DFT results

Task: estimate the DFT (LDA) result for a freestanding sheet of GaTeCl (#58) (2 layers).
Answer: EA 4.27 eV

Q: What does DFT-PBE give for the (11-20) surface plane of CdZnSe2 (cadmium zinc selenide) (#160) (8.3 Å film)?
A: The EA is 4.07 eV.

Task: estimate the rSCAN result for the (1 0 0) surface plane of BaLiTeF (#129) (6.7 Å film).
Answer: EA 2.07 eV

Task: estimate the DFT-PBE result for the (11-20) surface plane of Ge3SSeTe (#156) (7.9 Å film).
Answer: EA 3.98 eV

Q: What does DFT-PBE give for the (10-10) surface plane of Zn2SSe (#186) (10.3 Å film)?
A: The EA is 4.20 eV.

Q: What does hybrid DFT (HSE06) give for the (1 0 1) surface plane of Ba3Sc2O6 (barium scandium oxide) (#139) (12.1 Å film)?
A: The EA is 1.08 eV.

Task: estimate the DFT (r2SCAN) result for the (11-20) surface plane of wurtzite gallium antimonide (6.4 Å film).
Answer: EA 4.43 eV
In experiments on GaSb (cubic, F-43m), the electron affinity is 4.06 eV (300 K).

Q: What does revTPSS give for the (0 0 1) surface plane of SnOS (#198) (11.5 Å film)?
A: The EA is 5.08 eV.

Task: estimate the HSEsol result for a freestanding sheet of 1T-tin disulfide (1 layer).
Answer: EA 5.07 eV
Experiment gives SnS2 (P-3m1) an electron affinity of 4.16 eV (single crystal, 300 K, slight surface contamination, possible band bending, XPS and IPES).

Task: estimate the DFT (LDA) result for a freestanding sheet of Bi2Te2Se (#166) (2 layers).
Answer: EA 4.87 eV

Q: What does PBE+D3(BJ) give for a sheet of Bi2SSeTe (R3m) (3 layers) (remark: doubtful)?
A: The EA is 5.57 eV.

Task: estimate the HSE06@PBE result for the (1 1 0) surface plane of zinc-blende SiGe (#216) (7.9 Å film, hydrogen-capped).
Answer: EA 3.07 eV

Q: What does SCAN give for the (11-20) surface of ScAlSb2 (R3m) (4.5 Å film) (remark: doubtful: the cells may differ in a second way, such as a distortion that only some of them made, so their differences needn't come from the stated change)?
A: The EA is 3.95 eV.

Task: estimate the HSE06@PBE result for the (1 0 0) surface plane of RbGaF4 (rubidium gallium fluoride) (#119) (11.1 Å film).
Answer: EA 2.88 eV

Q: What does PBE+D3(BJ) give for the (1 1 0) surface plane of CaO (calcium oxide) (5.1 Å film)?
A: The EA is 1.90 eV.
As measured, CaO (Fm-3m) has an electron affinity of 1 eV.

Q: What does DFT-PBEsol give for the (11-20) surface plane of Hg3SeTe2 (#156) (4.5 Å film)?
A: The EA is 3.90 eV.

Task: estimate the HSE06@PBE result for the (0001) surface plane of CO2 (carbon dioxide) (#154) (6.1 Å film).
Answer: EA 3.33 eV

Q: What does DFT-PBE give for the (100) surface of Ga5As3Sb2 (C2) (14.1 Å film)?
A: The EA is 3.68 eV.

Task: estimate the PW91 result for the (11-20) surface plane of rhombohedral germanium telluride (8.3 Å film).
Answer: EA 4.07 eV
Measurements on GeTe (R3m) find an electron affinity of 4.2 eV (2e+20 carriers per cm³, from Al-Al2O3-GeTe junction, tunnelling).

Task: estimate the DFT (LDA) result for a freestanding sheet of BN (boron nitride) (#187) (3 layers).
Answer: EA 1.76 eV
Experiment gives BN (cubic, F-43m) an electron affinity of -0.3 eV.

Task: estimate the DFT (r2SCAN) result for a freestanding sheet of W4Te3Se5 (remark: doubtful).
Answer: EA 3.33 eV

Q: What does DFT (LDA) give for a freestanding sheet of CdI2-type hafnium diselenide (2 layers)?
A: The EA is 5.31 eV.

Q: What does DFT-PBEsol give for the (001) surface of rock-salt ZnO (Fm-3m) (10.7 Å film)?
A: The EA is 4.37 eV.
Experiment gives ZnO (phase not stated) an electron affinity of 4.1 eV (from conduction band level relative to vacuum).

Task: estimate the rev-vdW-DF2 result for a sheet of SnPtS2Se2 (P2/m) (1 layer).
Answer: EA 4.97 eV

Q: What does DFT (r2SCAN) give for the (11-20) surface of In2NP (P3m1) (9.7 Å film)?
A: The EA is 4.73 eV.

Task: estimate the DFT (r2SCAN) result for a freestanding sheet of BiSbSe3 (#160) (1 layer) (remark: doubtful).
Answer: EA 4.87 eV

Q: What does r2SCAN+rVV10 give for a freestanding sheet of TiSnS4 (titanium tin sulfide) (#8) (3 layers) (remark: doubtful)?
A: The EA is 6.42 eV.

Q: What does hybrid DFT (HSE06) give for the (0001) surface plane of rh-indium oxide (4.8 Å film)?
A: The EA is 3.92 eV.
As measured, In2O3 (Ia-3) has an electron affinity of 4.5 eV.

Q: What does DFT (LDA) give for the (1 1 0) surface plane of GeSiO4 (#20) (5.1 Å film)?
A: The EA is 4.81 eV.

Q: What does DFT-PBE give for the (0 0 1) surface plane of orthorhombic calcium fluoride (10.4 Å film)?
A: The EA is 1.05 eV.

Task: estimate the DFT (LDA) result for the (1 0 0) surface plane of In2GaAl2Sb5 (indium gallium aluminum antimonide) (#44) (9.1 Å film).
Answer: EA 4.06 eV

Task: estimate the DFT-PBE result for a freestanding sheet of Ge2PBr (#31) (2 layers).
Answer: EA 4.30 eV